First-principles data

Formula	Space group	Case	Method	Remark	Result
rock salt AlN with Be on 25% of the cation sites and Ti on 25% of the cation sites	-	stress-free, one quasi-random Al24Be12Ti12N48 cell	r2SCAN	not checked against measurements	lattice parameter a 4.089 Å
AlN:Li,Hf (8.33 and 16.7 cat%, respectively), layered hexagonal structure with the layers fixed flat	-	zero pressure, one Al36Hf8Li4N48 SQS	PBEsol	not checked against measurements	lattice parameter a 3.400 Å; unit-cell parameter c 4.221 Å
anatase polymorph of TiO2 with 4 Zn and 8 Ta incorporated substitutionally at Ti sites for every 12 formula units	-	minimum-energy configuration among those examined, no residual stress, sp. gr. P-1, anatase parent-cell axes (a ≤ b)	r2SCAN+rVV10	not checked against measurements	lattice parameter a 3.857 Å; lattice parameter b 3.876 Å; c-axis length 10.206 Å; cell volume divided by the number of formula units 38.13 Å^3; largest deviation of α, β or γ from 90° 0.6 °
layered hexagonal GaN doped with 16.7 cat% In, held flat	-	film constrained in plane to the (0001) net of the wurtzite phase, equibiaxial strain +3%, alloy modeled by one Ga40In8N48 SQS	PBEsol	not checked against measurements	lattice parameter a 3.338 Å; unit-cell parameter c 4.881 Å
YCoSi2	Cmcm	-	PBEsol	-	lattice parameter a 3.9841 Å; lattice parameter b 16.0713 Å; c-axis length 3.9466 Å
AlN:Zn,Hf (8.33 and 8.33 cat%, respectively), layered hexagonal structure with the layers fixed flat	-	film constrained in plane to the (0001) net of the wurtzite phase, equibiaxial strain +3%, alloy modeled by one Al40Zn4Hf4N48 SQS	LDA	not checked against measurements	lattice parameter a 3.238 Å; unit-cell parameter c 4.324 Å
Pca2₁ ZrO2 with Y on 6.25% and W on 3.12% of the cation sites	-	zero pressure, one Zr29Y2WO64 SQS	HSE06	not checked against measurements	lattice parameter a 5.281 Å; lattice constant b 5.071 Å; unit-cell parameter c 5.096 Å
layered hexagonal ZnO doped with 25 cat% Be, held flat	-	film constrained in plane to the (0001) net of the wurtzite phase, equibiaxial strain 0%, alloy modeled by one Zn36Be12O48 SQS	LDA	not checked against measurements	lattice parameter a 3.054 Å; unit-cell parameter c 4.964 Å